With r²SCAN, we obtain for ZnPtS2 (P42/mmc) a volume of 19.2 Å³ per atom.
Calculations on Ba3 La1 Lu2 O9 Sc1 (R3) with r²SCAN yield a volume of 16.5 Å³ per atom.
With r²SCANh, we obtain for Ag2 Ni1 O6 Te1 (R3) a volume of 12.3 Å³ per atom.
With r²SCAN+rVV10, we obtain for Li2 Mg1 Sn1 Te4 (I$\bar{4}$) a volume of 32.4 Å³ per atom.
With r²SCAN, we obtain for Cu1 Hf1 Nb2 (C2/m) a volume of 17.4 Å³ per atom.
With r²SCAN+U, we obtain for In1 O18 V7 (P$\bar{1}$) a volume of 15.9 Å³ per atom.
Calculations on Ag3 Au2 In1 (C2/m) with r²SCAN yield a volume of 18.0 Å³ per atom.
Calculations on As1 Ir1 Sb1 (P2$_1$/c) with r²SCAN+rVV10 yield a volume of 19.7 Å³ per atom.